Simulation summary

Formula, Symmetry, System, Theory, Remark, Surface energy [J m⁻²]
Mg2SeTe, R-3m, "(11-20) surface, 10.0 Å film", MS2, doubtful: it includes the strain energy of another functional's geometry, 0.66
Y2InN, "Cmcm, #63", "(001) surface, 4.8-Å-thick slab", PET-OMat-S (machine-learned potential), -, 0.83
Ca2Zn3Ge, "Pmc2_1, #26", "(110) surface, 7.6-Å-thick slab", HSE06, doubtful: it includes the strain energy of another functional's geometry, 1.11
PtAu3, "R-3m, #166", "(11-20) surface, 4.3-Å-thick slab", r²SCAN+SOC, doubtful: it includes the strain energy of another functional's geometry, 1.47
potassium lanthanum sulfide, "R-3m, #166", "(11-20) surface, 8.5-Å-thick slab", LDA, doubtful: it includes the strain energy of another functional's geometry, 0.77
SrMg2PtIn, "I4mm, #107", "(100) surface, 10.9-Å-thick slab", r²SCAN+SOC, doubtful: it includes the strain energy of another functional's geometry, 0.84
LaAu2, "Imma, #74", "(110) surface, 3.9-Å-thick slab", PET-OMAD-S (machine-learned potential), -, 1.05
Sc6BiO12, "R-3, #148", "(11-20) surface, 9.4-Å-thick slab", PBEsol, -, 1.24
Ti4CoBi2, I4/mcm, "(101) surface, 8.7 Å film", PET-OMat-S (machine-learned potential), -, 1.43
Hf2IrPd, "Cmcm, #63", "(010) surface, 9.6-Å-thick slab", HSE06, doubtful: it includes the strain energy of another functional's geometry, 1.99
Li6S2Se, "I4/mmm, #139", "(101) surface, 7.9-Å-thick slab", PBEsol, -, 0.49
Sr2Ni2As2N, C2/m, "(010) surface, 5.9 Å film", r2SCAN, -, 1.06